First-principles data

| formula | symmetry | functional | modulus of rigidity (G) [GPa] | modulus of elasticity in tension [GPa] |
|---|---|---|---|---|
| RuMn2Ge | #119 | DFT-r2SCAN | 74 | 191 |
| D03 Ta3W | Fm-3m | DFT-r2SCAN | 74 | 200 |
| GaY2S | #141 | r2SCAN+rVV10 | 33 | 87 |
| Ta4SiC2 | #194 | DFT-r2SCAN | 119 | 310 |